When C$_{26}$H$_{34}$N$_{4}$ (No. 2) (at 2 GPa) is calculated with HSE06+D3, the longest center-to-vertex distance in the H coordination polyhedron is 1.103 Å and the relative volume variation is -10.85 %.